DFT results

Crystal & Space group & Case & Method & Remark & Result \\
\hline
tetragonal IrRu8 & I4/mmm, No. 139 & in the IrCu8 lattice & GAM & - & electronic density of states near the Fermi level (within about 0.2 eV) 1.006 states/eV per atom \\
orthorhombic InGaAs2 & Cmmm, No. 65 & in the InGaSb2 lattice & mBEEF & doubtful: a control may not isolate what it is meant to, or may not be quite as described & electronic density of states near the Fermi level (within about 0.2 eV) 0.547 states/eV per atom \\
rhombohedral In6WO12 & R-3, No. 148 & [1-100]–[0001] shear strain: +5.4% & mBJ & doubtful & harmonic mean of the directional hole effective masses 2.563 m0 \\
tetragonal Zr8Cr & I4/mmm, No. 139 & - & PBEsol+DMFT & - & maximum long-time d-shell magnetic moment in the paramagnetic phase 1.092 Bohr magnetons; max. instantaneous d moment 2.288 Bohr magnetons; quasiparticle mass renormalization 1.178 \\
cubic RuVCoGa & F-43m, No. 216 & - & RPA@PBEsol & doubtful: it includes the strain energy of another functional's geometry & formation energy -0.35 eV per atom \\
monoclinic Mg3CdPbSeTe4 & Cm, No. 8 & - & r2SCAN & without LO-TO splitting & top zone-centre optical mode 270 1/cm \\
monoclinic Cs2SrSnGeSe4 & Cm, No. 8 & - & r2SCAN & - & atomic volume 34.1 Å³/atom \\
cubic MnGe & P213, No. 198 & -1.5% [001] uniaxial strain & PBEsol & - & mass per unit volume 8.333 g/cc; ⟨dNN⟩ 2.379 Å; shortest bond length from Ge to its first coordination sphere 2.379 Å; maximum distance from Ge to its first-shell neighbors 2.903 Å; avg. transverse strain εT 0.337 % \\
hexagonal Y3Ni2Ag3 & P-62m, No. 189 & biaxially strained by +1% in the (0001) plane & r2SCAN & doubtful: the average over energy may be far from the value at the Fermi level itself, and can even change the other way & electronic density of states near the Fermi level (within about 0.2 eV) 0.702 states/eV per atom \\
orthorhombic Zr3AlSe & Cmcm, No. 63 & - & PET-OMAD-S (machine-learned potential) & - & formation energy -0.69 eV per atom \\
trigonal V2SnO6 & P-31m, No. 162 & (11-20)-layered antiferromagnetic order & HSE06 & - & largest on-site spin moment 0.000 Bohr magnetons \\
tetragonal MnFePtNi5 & P4/mmm, No. 123 & - & EV93 & - & net magnetic moment μ 1.25 μ_B/atom \\